When KGdW2O8 in C2/c is calculated with derived from displacements and Berry phases for the dielectric response (r2SCAN+U), the average polar-mode frequency ⟨ω⟩ is 175 cm^-1.

We ran derived from displacements and Berry phases for the dielectric response (r2SCAN+U) on RbGdW2O8 in C2/c and found that its average polar-mode frequency ⟨ω⟩ is 183 cm^-1.

We ran derived from displacements and Berry phases for the dielectric response (r2SCAN+U) on orthorhombic Gd2O5Ti and found that its average polar-mode frequency ⟨ω⟩ is 255 cm^-1.

When FeLaO6SnSr in #7 is calculated with derived from displacements and Berry phases for the dielectric response (r2SCAN+U), the average polar-mode frequency ⟨ω⟩ is 193 cm^-1.

We ran derived from displacements and Berry phases for the dielectric response (r2SCAN+U) on the gadolinium copper oxide GdCuO3 in #167 and found that its average polar-mode frequency ⟨ω⟩ is 97 cm^-1.

When Fe3Li4Mn3O16Sb2 in #1 is calculated with derived from displacements and Berry phases for the dielectric response (r2SCAN+U), the average polar-mode frequency ⟨ω⟩ is 330 cm^-1.

When CrGeO5Y in #55 is calculated with derived from displacements and Berry phases for the dielectric response (r2SCAN+U), the average polar-mode frequency ⟨ω⟩ is 249 cm^-1.

When MnNiO7P2 in #5 is calculated with derived from displacements and Berry phases for the dielectric response (r2SCAN+U), the average polar-mode frequency ⟨ω⟩ is 124 cm^-1.